DFT results

## an O vacancy with added Cl near the interface of monoclinic HfO2(001) on amorphous SiO2, 0.2 Å into the monoclinic HfO2 from interface 1
HISS results
remark: one site in one model; shallow levels aren't counted; the defect moves or rebonds away from this site; includes a wider rearrangement of the stack; its depth differs with its charge
stable charge with the Fermi level at the VBM of monoclinic HfO2: 1 e
stable charge with the Fermi level at the CBM of monoclinic HfO2: -1 e